crystal; symmetry; case; functional; remark; ΔEB(Li 1s) relative to Li_Ga (q = -2) [eV]
beta-Ga2O3; C2/m, No. 12; defect pair of a lithium-for-gallium substitution and an interstitial hydrogen atom, charge -1, on the Ga site with 4 O at 1.84 to 1.87 Å, atom: Li with 4 O at 1.82 to 2.05 Å, part of the defect; HSE06 ΔSCF on r2SCAN geometries; such values missed their lab check, which had only other elements; -0.14
zinc-blende GaAs; F-43m; Mg on Ga's site next to interstitial Li, charge 0, atom: Li with 4 As at 2.48 to 2.51 Å, 1 Mg at 2.89 Å and 5 Ga at 2.89 to 2.92 Å, part of the defect; HSE06 ΔSCF on r2SCAN geometries; "such values missed their lab check, which had only other elements; one k-point can split like atoms by about 0.3 eV"; 2.76